DFT results

## ordered Ge0.5Si0.5O2 (0 1 0) surface (space group Pc), 21.2 Å slab
PET-MAD-S 1.6 (machine-learned potential) results
surface energy σ: 1.65 J/m2

## cobalt monoboride (1 0 0) surface (space group Pnma), 5.1 Å slab
PBE results
remark: doubtful: it includes the strain energy of another functional's geometry
surface energy σ: 3.00 J/m2

## GST124 (10-11) surface (space group R-3m), 3.8 Å slab
PBEsol results
surface energy σ: 0.43 J/m2

## CuPN2 (space group I-42d), (110) surface, 6.2 Å film
PBE+D3(BJ) results
remark: doubtful: it includes the strain energy of another functional's geometry
surface energy σ: 1.92 J/m2